At the LDA level, Si2H2Cl4 (P2_1/c, monoclinic) (at 2 GPa) (remark: without LO-TO splitting) shows a highest-frequency Γ mode without LO–TO splitting of 2198 1/cm.

At the SevenNet-l3i5 (machine-learned potential) level, RhSn (Pnma) (+2.4% biaxial strain in the (100) plane) (remark: doubtful: it relaxed to a cell whose proportions differ from the given one's by over 8%) shows an energy difference ΔE with respect to the unstrained lattice of 6.799 meV/atom and an average of the two in-plane principal stresses (tension taken as positive) of 2.413 GPa.

At the B1WC level, LiSb3O4Cl2 (Amm2, orthorhombic) shows a calculated band gap E_g of 2.97 eV.

At the TM level, Ni2SnCuIn2 (P-6m2) shows a D(E) averaged from about 0.2 eV below to about 0.2 eV above E_F of 0.577 states/eV per atom.

According to r²SCAN, Mg4ZnSSe4 (P1) has an orientationally averaged effective hole mass (harmonic average) of 0.551 m0.

According to OFR2, Ag4Si2TeSe5 (Cm, monoclinic) (remark: doubtful: the gap is so narrow that the bands may be crossed or inverted) has a calculated direct band gap of 0.096 eV.

According to WC, Lu4AsTe3 (Cmmm, orthorhombic) (at 1.5 GPa) has a D(E) averaged from about 0.2 eV below to about 0.2 eV above E_F of 0.396 states/eV per atom.

According to MACE-MPA-0 (machine-learned potential), La4PbAsTe2 (P2/m, monoclinic) (remark: without LO-TO splitting) has a highest-frequency Γ mode without LO–TO splitting of 136 1/cm.

At the HSE level, BaCuPb2 (Cmcm) shows a calculated band gap E_g of 0.00 eV.

According to r²SCAN, Hf2NbSi2Ge (Cmmm) has a formation energy of -0.40 eV atom⁻¹.

At the LDA level, InSbS2 (C2/m, monoclinic) (remark: doubtful: the gap is so narrow that the bands may be crossed or inverted) shows a calculated direct band gap of 0.537 eV.

At the HSE level, BaIrPbO6 (P312, trigonal) shows a largest on-site spin moment of 1.570 μB.

At the GGA-PBEsol level, Mg4ZnSeTe4 (Cm, monoclinic) ((001) plane strained biaxially by +0.75%) shows a volume per atom of 30.9 Å³/atom.

According to r²SCAN, CsNaPdSi2 (P-6m2) has an orientationally averaged effective hole mass (harmonic average) of 0.455 m0, a VRH shear modulus G of 8.55 GPa, a VRH Young's modulus of 22.73 GPa and a polycrystalline Poisson's ratio ν (Hill average) of 0.329.

At the GGA-PBEsol level, MgCuAgI4 (Ama2, orthorhombic) shows an electron effective mass m* of 0.22 m0.

According to HISS, MgTi2C (R3m, rhombohedral) has a volume per atom of 15.1 Å³/atom.